Simulation summary

Q: What does transition-state theory on rev-vdW-DF2//r2SCAN+rVV10 give for the reaction [C2H5O]* + MoOCl4 → Cl* + [C2H5O]MoOCl3 at a full inhibitor layer of ethanol (bound by EtOH + OH* → C2H5O* + H2O; 3.4 per nm²), less one molecule per cell, on non-crystalline SiO2 with 4.1 surface OH groups per square nanometer (cell footprint 1.45 nm², gas pressure set to 10 Pa) (remark: not checked against measurements; one patch of a glass that a learned potential made; the slab has a lower form; with estimated vibrations)?
A: The decadic logarithm of the rate coefficient in s⁻¹ for reaction out of the adsorbed state at 400 °C is 2.7.